First-principles data

Q: What does HSE06 ΔSCF on r²SCAN+rVV10 geometries give for a surface Al atom (bonded to 5 O, and to O of the adsorbate; 1.9 Å below the adsorbate-free surface's top heavy atom) beside intact adsorbed benzaldehyde on amorphous Al2O3 surface with OH at an areal density of 7.2 nm⁻² (adsorbed at a surface density of 0.90 × 10¹⁴ per cm²) (remark: its lab check passed, but had no case like this; one small patch, and a learned potential made the glass; the surface is metastable, as it has a lower form; its calibration, in a metal, may not carry over)?
A: The binding energy Eb of the aluminum 2p3/2 level with respect to the vacuum level of the surface without adsorbates (calibrated to one measured line) is 79.97 eV.